When an O atom (bonded to 2 Ga and 1 Zn at 1.86 to 2.03 Å) in a-Ga-Zn-O (cation ratio Ga:Zn = 1:2) (defect-free, quenched sample 6) is calculated with r²SCAN with semicore states (remark: such values missed their lab check; a learned potential made the glass), the quadrupole coupling C_Q of ¹⁷O is 5.72 MHz.
When a complex of a B atom occupying a Si lattice site and a C atom occupying a N lattice site in sinoite (disilicon dinitride oxide) (charge -1, spin 1/2, about C1 symmetry, nucleus: Si with 1 O at 1.63 Å, 2 N at 1.72 to 1.75 Å and 1 C at 1.81 Å, 1.81 Å from the atom with the most spin) is calculated with DD-PBE0 on HSE06 geometries, the net spin on the atom (in its Voronoi cell) is 0.025 electrons.
When one impact of a neutral 25 eV Ar atom on Si(100)-(2×1), with one H on each dimer atom, after adding 5.1 HF per nm² (incident along the normal, on a line that passes 1.55 Å from F 0.4 Å above the top and 1.44 Å from Si 0.5 Å below the top, slab at 0 K, depths below the host's highest atom, negative above it) is calculated with r²SCAN molecular dynamics (remark: one trajectory, not a mean), the distance from the projectile to its nearest atom (at 1.2 fs) is 3.26 Å, the distance from the projectile to its nearest atom (at 7.1 fs) is 2.71 Å, the distance from the projectile to its nearest atom (at 13 fs) is 2.22 Å, the distance from the projectile to its nearest atom (at 19 fs) is 1.93 Å, the distance from the projectile to its nearest atom (at 21.5 fs) is 1.91 Å and the distance from the projectile to its nearest atom (at 25.4 fs) is 2.00 Å.
When the reaction Co(iPr-amd)2* → Co(CH3CH(CH2)NC(CH3)NCH(CH3)CH3)(iPr-amd)* + H* on Co/Si-terminated CoSi(100) precovered with 10.2 H per nm² (1.56 nm² cell, iPr-amd: N,N'-diisopropylacetamidinate) is calculated with harmonic transition-state theory on r²SCAN+rVV10//rev-vdW-DF2 (remark: the same calculation in rev-vdW-DF2 missed its lab check on clean surfaces' barriers; the energy of spin polarization is rev-vdW-DF2's; close to its periodic image, so may depend on the cell's size; the slab's lower magnetic state isn't used; may be too fast, as any rise to the separated fragments isn't counted; may be bound too weakly, as this method favours another spin), the log10 of the forward rate constant in s⁻¹ (200 °C) is 6.0, the log10 of the forward rate constant in s⁻¹ (300 °C) is 7.2 and the log10 of the forward rate constant in s⁻¹ (400 °C) is 7.9.
We ran r2SCAN meta-GGA on an O atom (bonded to 1 In and 3 Zn; 3.13 Å from the defect) at an O vacancy with one H 4.2 Å away (charge -1; as H on metal; the missing O was bonded to 1 In and 3 Zn; the metals nearest to the vacant site are Ga at 1.5 Å, In at 1.8 Å, Zn at 2.5 Å, Zn at 2.6 Å and Zn at 3.3 Å) in amorphous In-Ga-Zn oxide (In:Ga:Zn = 1:1:4) (remark: not checked against measurements; a learned potential made the glass; metals trap two of the electrons, and in HSE06 such forms are almost never as stable as charge +1; without the cell's charged background, about 0.2 eV higher per unit of positive charge; with the core hole its sign may differ) and found that its initial-state O 1s binding-energy shift (relative to its element's mean in the defect-free film) is 0.09 eV and its initial-state O 1s binding-energy shift (relative to the same atom without the defect) is 0.03 eV.
When an O atom (bonded to 3 In and 1 Ga; 3.95 Å from the defect) at an O vacancy holding one H (charge +1; as H on metal; the missing O was bonded to 1 In and 2 Ga; nearest metals Ga at 1.9 Å, In at 2.2 Å, Ga at 2.4 Å, Ga at 2.9 Å and Ga at 3.5 Å) in a-In-Ga-O (cation ratio In:Ga = 1:1) is calculated with r2SCAN meta-GGA (remark: such values missed their lab check; a learned potential made the glass), the quadrupole coupling C_Q of ¹⁷O is -1.63 MHz and the field-gradient asymmetry η is 0.76.
When the aqueous cleavage of the Si-Ge bond of SiH(GeH3)2-GeH3 (a cluster model of SiGe) by F⁻ with NH4⁺ (3 further explicit waters, etchant at 1 mol/L, its parts already together, associative path) is calculated with ωB97M-V/SMD//B3LYP-D4 (remark: this method missed its lab check), the electronic energy of the reactant complex relative to the separated reactants is -28.9 kJ/mol, the electronic energy of the first intermediate relative to the separated reactants (adduct) is -5.8 kJ/mol, the electronic energy of the second intermediate relative to the separated reactants (with the bond broken and a new group on the center) is 22.6 kJ/mol, the electronic energy of the third transition state relative to the separated reactants (Si-O forms and H transfer) is 49.2 kJ/mol and the electronic energy of the product complex relative to the separated reactants is -57.0 kJ/mol.
When Zn on Al's site in rhombohedral LaAlO3 (R-3c) (in its lowest form at each charge) is calculated with DD-r²SCAN (remark: rough, as the host's stress is far from linear; the supercell may bias an open shell's anisotropy; not checked against measurements), the lowest principal value of the elastic dipole (positive if it expands the crystal) (charge +1, Fermi level at the valence band top) is 4.1 eV, the middle principal value of the elastic dipole (positive if it expands the crystal) (charge +1, Fermi level at the valence band top) is 10.4 eV and the highest principal value of the elastic dipole (positive if it expands the crystal) (charge +1, Fermi level at the valence band top) is 13.6 eV.
We ran r²SCAN ΔSCF on r²SCAN+rVV10 geometries on a surface Ga atom (bonded to 5 O; 1.7 Å below the adsorbate-free surface's top heavy atom) beside reacted ZnEt2 (split into C2H5Zn (on Ga and O) and C2H5 (on Ga)) on bare β-Ga2O3(010) (coverage 0.73 per nm²) (remark: its lab check passed, but had no case like this; the surface is metastable, as it has a lower form; its calibration, in a metal, may not carry over; other products may be lower) and found that its core-level Ga 2p3/2 binding energy (from the vacuum level of the adsorbate-free surface, calibrated to one measured line) is 1123.54 eV.
We ran DFT (PBEsol) on Ti45Si30O25 in the amorphous state (melt-quenched) (remark: a learned potential made the glass) and found that its typical distance from O to the nearest O is 2.55 Å, its typical distance from O to the nearest Si is 3.07 Å, its typical distance from O to the nearest Ti is 1.94 Å, its typical distance from Si to the nearest Si is 2.42 Å, its typical distance from Si to the nearest Ti is 2.54 Å and its typical distance from Ti to the nearest Ti is 2.87 Å.
When the decomposition of surface-bound SiH3N(CH3)2 to surface-bound SiH2N(CH3)2 and H on Si-terminated PtSi(011) (b < a < c) bearing an F precoverage of 5.1 per nm² (1.58 nm² cell) is calculated with r²SCAN+rVV10//rev-vdW-DF2 (remark: the same calculation in rev-vdW-DF2 missed its lab check on clean surfaces' barriers; the surface itself rearranges; the layer rearranges into a higher form than its reference, and a lower one may exist; DFT didn't follow the whole path), the activation barrier from the adsorbed reactant is 0.43 eV and the energy of the transition state less that on the clean surface, both relative to the gas is 0.93 eV.
We ran harmonic transition-state theory on RPBE//rev-vdW-DF2 on the surface reaction SiH3Cl* → SiH3* + Cl* over NiSi(111) (Ni/Si termination) at an iPr-dad coverage of 0.6 per nm² (1.54 nm² cell, iPr-dad: 1,4-diisopropyl-1,4-diazabutadiene) (remark: an adsorbed state may be short-lived; the saddle is mainly another motion than the bond's breaking; further bonds break past the saddle) and found that its log10 of the forward rate constant in s⁻¹ (200 °C) is 8.9, its log10 of the forward rate constant in s⁻¹ (300 °C) is 9.3 and its log10 of the forward rate constant in s⁻¹ (400 °C) is 9.6.
We ran PBEsol on HSE06 geometries on an Ir atom occupying a Zn lattice site in B4 zinc(II) oxide (charge +1, spin 1, about Cs symmetry, nucleus: Ir with 5 O at 2.01 to 2.14 Å, part of the defect and with the most spin) and found that its net spin on the atom (in its Voronoi cell) is 1.244 electrons.
We ran optB88-vdW//rev-vdW-DF2 on CH3 adsorbed on the (111) surface of rhodium precovered with 1.3 hfac per nm² (1.57 nm² cell, hfac: hexafluoroacetylacetonate) (remark: the same calculation in rev-vdW-DF2 missed its lab check on clean surfaces; the clean surface's cell may differ in width) and found that its change in adsorption energy from the clean surface (positive if weaker) is -0.14 eV.
When P42/nmc tetragonal HfO2, Cr on 12.5% of cation sites, compensating O vacancies on 3.12% of O sites (stress-free, one quasi-random Hf28Cr4O62 cell) is calculated with HSE06 on r²SCAN+rVV10 geometries (remark: not checked against measurements; the tetragonal cell is distorted, and is tetragonal only on average), the calculated band gap (counting any defect levels) is 3.20 eV.
When the intermediate in the aqueous cleavage of the Ga-O bond of GaF2(H2O)-OGa(OH)2(H2O) (a cluster model of Ga2O3) by HF (3 further explicit waters, etchant at 1 mol/L, a path on which the metal first binds the new group; at this point: with the bond whole and a new group other than water on the metal) is calculated with ωB97M-V/SMD//B3LYP-D4, the Ga-O Wiberg bond order (bond to the leaving group) is 0.40.
We ran DD-PBE0 on HSE06 geometries on Mg on Hf's site next to Ta on Hf's site in HfZrO4 (Pc) (polar orthorhombic phase, Hf and Zr in alternate (001) planes, charge -2, spin 1/2, about C1 symmetry, nucleus: O with 1 Ta at 2.01 Å and 2 Zr at 2.07 to 2.15 Å, 2.01 Å from the atom with the most spin) (remark: the sign means little, as η is near 1) and found that its quadrupole coupling eQVzz/h of ¹⁷O is 1.14 MHz.
We ran r2SCAN meta-GGA on substitutional Si on the Al site at a perfect basal ⟨a⟩ screw dislocation in aluminium nitride (AlN) (P6_3mc) (Burgers vector 1/3⟨11-20⟩, line along ⟨11-20⟩, core structure: shuffle set, in the middle of a six-membered ring, one defect per 12.4 Å of line) (remark: this method missed its lab check in Si) and found that its binding energy to the dislocation (positive if they attract, charge +1) is 0.13 eV.
When Ir on Si's site in β-Si3N4 (P63/m) (charge -2, spin 1/2, about C1 symmetry, nucleus: N with 3 Si at 1.73 to 1.78 Å, 3.09 Å from the atom with the most spin) is calculated with HSE06 hybrid DFT (remark: the ground state is unsure), the isotropic ¹⁴N hyperfine coupling a is 14.2 MHz, the axial ¹⁴N hyperfine coupling b (A∥ = a + 2b) is 2.27 MHz, the quadrupole coupling eQVzz/h of ¹⁴N is -2.17 MHz, the field-gradient asymmetry η is 0.15, the net spin on the atom (in its Voronoi cell) is 0.057 electrons and the net s spin on the atom (in its PAW sphere) is 0.005 electrons.
When the oxidation of the Ge–H bond in the SiGe cluster model Ge(SiH3)3–H by ClO⁻ in water (3 further explicit waters, etchant at 1 mol/L, one-step oxidation) is calculated with B3LYP-D4/C-PCM (remark: this method missed its lab check; B3LYP-D4 and ωB97M-V disagree, so the saddle may be misplaced; only the oxidant's O transfer was searched, and its Cl transfer may be much faster; ωB97M-V's barriers for Ge and SiGe are far above those from measured etch rates), the Gibbs energy rise at 25 °C (between the two points that set ωB97M-V's barrier) is 75.7 kJ/mol.
When a Mn atom occupying a Ge lattice site in rutile germanium oxide (P4_2/mnm) (charge 0, spin 3/2, about D2h symmetry, nucleus: Ge with 6 O at 1.87 to 1.91 Å, 2.87 Å from the atom with the most spin, mean of 2 alike) is calculated with r²SCAN on HSE06 geometries, the quadrupole coupling eQVzz/h of ⁷³Ge is 16.0 MHz and the net spin on the atom (in its Voronoi cell) is 0.007 electrons.
We ran LAK with a full core hole on r²SCAN geometries on an O atom (of a hydroxyl; neighbours Ga at 2.01 Å (which has 5 O), Ga at 2.12 Å (6 O), In at 2.26 Å (5 O); H at 0.989 Å; 0.99 Å from the defect) at interstitial H (charge +1; as a hydroxyl; nearest metals Ga at 2.4 Å, Ga at 2.5 Å, Ga at 2.6 Å, Ga at 2.6 Å and In at 2.7 Å) in a-In–Ga–Zn–O with cation ratio In:Ga:Zn = 1:4:1 (remark: such values missed their lab check; a learned potential made the glass) and found that its shift of the onset of the O K-edge absorption (relative to the same atom without the defect) is 2.11 eV and its shift of the centroid of the O K-edge absorption (relative to the same atom without the defect) is 1.19 eV.
We ran B3LYP-D4/C-PCM on the aqueous cleavage of the Si-P bond of SiH2(OH)-PH2 (a cluster model of phosphorus-doped silicon) by HF2⁻ with NH4⁺ (3 further explicit waters, etchant at 1 mol/L, its parts already together, associative path) (remark: this method missed its lab check) and found that its Gibbs energy rise at 25 °C (between the two points that set ωB97M-V's barrier) is 53.2 kJ/mol.
When the reaction Ta-N + H2 → Ta-H + H-N of one molecule with one Ta-N bond in amorphous phase of Ta3N5 (at one 2.18 Å bond picked as typical, with the attacked Ta bonded to 6 N, and the leaving N to 3 Ta at angles of 92° and 95° to the bond) is calculated with transition-state theory on r²SCAN+rVV10 (remark: not checked against measurements; a learned potential made the glass; may be several orders of magnitude too high; the search is unsure in glasses with a metal; the attacked bond doesn't fully break; no tunnelling or back reaction), the log10 of the rate per bond in s⁻¹ (in equilibrium with the gas at 1 bar, 25 °C) is -27.9.
We ran rev-vdW-DF2 on AlH(CH3)2 adsorbed on Al-terminated γ-TiAl(110) precovered with 3.7 CH3CH(CH3)O per nm² (1.37 nm² cell) (remark: this method missed its lab check on clean surfaces; an adsorbed state may be short-lived; the search may have missed a lower arrangement of the layer) and found that its adsorption energy (negative if bound) is -1.40 eV.
We ran LAK on r²SCAN geometries on an In atom (bonded to 5 O at 2.06 to 2.28 Å) in a-In–Ga–Zn–O with cation ratio In:Ga:Zn = 5:1:6 (defect-free, quenched sample 5) (remark: such values missed their lab check, which had only other elements; a learned potential made the glass) and found that its quadrupole coupling C_Q of ¹¹⁵In is 182 MHz.
We ran LAK on r²SCAN geometries on an H atom (neighbours Ga at 1.56 Å (which has 3 O), Zn at 2.09 Å (4 O); nearest O at 2.52 and 2.67 Å) at interstitial H (charge -1; as H on metal; nearest metals Ga at 1.6 Å, Zn at 2.1 Å, Ga at 2.9 Å, Zn at 3.0 Å and Zn at 3.3 Å) in amorphous Ga-Zn oxide (Ga:Zn = 1:1) (remark: such values missed their lab check, which had only other elements; a learned potential made the glass; usually not the lowest form at this charge) and found that its quadrupole coupling C_Q of ²H is 0.085 MHz and its field-gradient asymmetry η is 0.05.
When an ordered monolayer of the amine C18H39N (R-NH2 → RNH2*, R = octadecyl) on adsorbate-free monoclinic ZrO2(001) surface (2.48 molecules per nm², 2 per cell) is calculated with optB88-vdW on rev-vdW-DF2 geometries (remark: this kind of calculation missed its lab check; such changes were mostly too negative; the surface may rebuild to a lower form; includes a rearrangement of the surface), the change in work function on coating (the step in the vacuum level, with no band bending) is -1.54 eV.
We ran r²SCAN-D4//ωB97X-D3(BJ) on the gas-phase reaction between SiBr4 and GeH2 yielding the insertion product GeH2BrSiBr3 and found that its reaction enthalpy at 298 K is -191.4 kJ/mol.
We ran r2SCAN meta-GGA on cubic SrTiO3 (Pm-3m) doped with Ta on 12.5% of the Ti sites (2.1×10²¹ cm⁻³) (periodic array of neutral dopants, at the undoped r2SCAN lattice, no spin-orbit coupling) (remark: not checked against measurements; forms that distort the whole host were lower) and found that its Fermi level above the conduction band edge is 0.241 eV.
When gaseous InH3(OMe2) (name: (dimethyl ether)trihydridoindium) is calculated with binary-encounter-Bethe (BEB) theory on Hartree-Fock orbitals with an ωB97M-V threshold (remark: this method missed its lab check), the peak total electron-impact ionization cross section is 12.4 Å².
We ran rev-vdW-DF2 on solid Ti(C13H21)2H (C13H21 has SMILES Cc1c(C)c(C)[c-](C(C)(C)C)c1C) (molecular crystal, space group P-1, 4 formula units per primitive cell, an ordered model of a disordered crystal) (remark: this method missed its lab check on differences between like compounds; this functional's sublimation energies depend on the pseudopotentials) and found that its static sublimation energy (no vibrations) is 140.8 kJ/mol, its sublimation enthalpy at 298 K (estimated as the static energy minus 2RT) is 135.8 kJ/mol, its energy to separate the crystal into unrelaxed molecules is 145.8 kJ/mol and its energy change of a free molecule on relaxing from its shape in the crystal is -5.0 kJ/mol.